First-principles data

## NiTa<sub>2</sub>TiSi<sub>4</sub> (Pmm2, no. 25), 1.5 GPa
DFT (LDA) results
density of states N(E) averaged over approximately E<sub>F</sub> ± 0.2 eV: 0.661 states/eV per atom

## HgAg<sub>2</sub>GeSe<sub>2</sub>Te<sub>2</sub> (P1, no. 1), P1 atomic arrangement with 67% mixed pairs
DFT-HSE06 results
remark: doubtful: it includes the strain energy of another functional's geometry
total energy with respect to the C2-ordered phase: -5.634 meV atom⁻¹

## Zn<sub>2</sub>CoMn (I4/mmm, no. 139), 6 GPa
DFT-PBEsol results
relative change in volume ΔV/V<sub>0</sub>: -3.766 %

## AgIr<sub>7</sub> (Fm-3m, no. 225)
BEEF-vdW results
volume: 15.0 A^3/atom

## CdSnZn2Te4 (C2/m)
MACE-MPA-0 (machine-learned potential) results
remark: without LO-TO splitting
highest-frequency Γ mode without LO–TO splitting: 125 1/cm

## AlAu<sub>5</sub> (P4/mmm, no. 123), under biaxial strain of +0.8% in the (001) plane
EAM (force field) results
strain energy per atom: 0.409 meV atom⁻¹
average in-plane stress (σ<sub>xx</sub> + σ<sub>yy</sub>)/2 (tensile > 0): 0.499 GPa

## Hf2Pt2GaBi (P-4m2)
DFT-HSE06 results
volume: 20.8 A^3/atom

## Pb<sub>6</sub>S<sub>2</sub>SeTe<sub>3</sub> (C2/m, no. 12), under biaxial strain of +1.5% in the (001) plane
LAK results
50th-percentile optical transition energy: 2.770 eV
strain energy per atom: 2.968 meV atom⁻¹
average in-plane stress (σ<sub>xx</sub> + σ<sub>yy</sub>)/2 (tensile > 0): 0.972 GPa

## NiCoGe<sub>2</sub>Si<sub>2</sub> (R3m, no. 160)
PET-OMat-S (machine-learned potential) results
minimum optical phonon frequency ω<sub>min</sub> at the Γ point (imaginary modes negative): 83.27 1/cm

## Co<sub>7</sub>Zr<sub>4</sub>Ge<sub>6</sub> (Im-3m, no. 229)
PET-OMat-S (machine-learned potential) results
volume: 14.4 A^3/atom

## ordered In<sub>0.5</sub>Ga<sub>0.5</sub>P (P3m1, no. 156)
GFN1-xTB (tight binding) results
volume: 24.1 A^3/atom

## Ta2CoIrGe2 (Pmc21), +1.2% biaxial strain in the (100) plane
r2SCAN-L results
remark: doubtful: the average over energy may be far from the value at the Fermi level itself, and can even change the other way
density of states N(E) averaged over approximately E<sub>F</sub> ± 0.4 eV: 0.427 states/eV per atom